formula & symmetry & theory & result \\
\hline
NbTi$_3$Si$_2$Ge$_2$ & Pmmm, no. 47 & RPBE & density of states within about 0.2 eV of the Fermi energy 0.593 states/eV per atom \\
hcp Tl & - & PBE+D3(BJ) & density of states within about 0.2 eV of the Fermi energy 0.440 states/eV per atom; ⟨v$_F$⟩ 10.98 10⁵ m/s; directionally averaged bare plasma frequency 7.519 eV; free-carrier plasma energy in the ab plane 7.012 eV; Drude plasma energy ħω_p along the c axis 8.442 eV; mean ρ$_0$ × λ over crystal directions 11.18 10⁻¹⁶ Ω m² \\